Simulation summary

formula & symmetry & system & functional & remark & volume per atom [Å^3/atom] \\
\hline
tetragonal FeGa2Te4 & P-42m, no. 111 & -1.2% [001] uniaxial strain & r2SCAN & not the ground state & 30.6 \\
rhombohedral BaGa2PbO6 & R-3, no. 148 & - & r2SCAN+rVV10 & - & 15.4 \\